Computed values

[SevenNet-0 (machine-learned potential)] ZrTaNb2N4 (P4/mmm) (remark: without LO-TO splitting): highest zone-center phonon frequency = 652 cm-1